Computed values

Cs₃AsO₄ in Imm2, no. 44
functional: PBEsol
computed band gap: 3.42 eV

PF₃ in Ama2, no. 40, (100)-plane biaxial strain: -0.75%
functional: LC-ωPBE
computed band gap: 13.11 eV

In₅AlAs₂P₄ in P1, no. 1, (010)-plane biaxial strain: +0.5%
functional: r²SCAN
computed band gap: 1.09 eV

Hf₃PtS₂Se₆ in P2/m, no. 10, +1% strain along [010], no Poisson relaxation
functional: r²SCAN50
computed band gap: 3.13 eV

Ag₂Sn₂Te₃ in P2₁/c, no. 14
functional: r²SCAN
computed band gap: 0.00 eV

Se in C2221, -2% uniaxial strain along [010]
functional: HSE12
computed band gap: 1.91 eV
expt.: unstrained Se (hexagonal (grey, metallic), P3121): band gap 1.79 eV (300 K)

Sc₃GaO in Pmmm, no. 47
functional: HSE06
computed band gap: 0.00 eV

CaPbTl₂Se₂I₂ in R3m, no. 160
functional: PBE0
computed band gap: 2.24 eV

Rb₅CuAs₂ in R3̄m, no. 166
functional: HSE06
computed band gap: 1.10 eV

Fe₃Ni in P2/m, no. 10
functional: PBEsol+DMFT
computed band gap: 0.00 eV

GaSe in Fm3̄m, no. 225
functional: HSE06
computed band gap: 0.00 eV
expt.: GaSe (phase not stated): band gap 2.0 eV (approximate value)

RuIrCo4 in C2/m
functional: AM05
computed band gap: 0.00 eV